Hf2Bi3Sb3 (Cm) by r2SCAN => electronic DOS in a window of about ±0.4 eV centered on the Fermi energy 0.448 states/eV per atom, isotropic shear modulus μ (Hill approximation) 34.86 GPa, VRH-averaged elastic modulus E 89.68 GPa, mixing energy relative to HfBi3 and HfSb3 in the Cmcm structure 7.429 meV atom⁻¹, polycrystalline Poisson's ratio ν (Hill average) 0.286, longitudinal wave velocity of the polycrystalline aggregate 3.316 km/s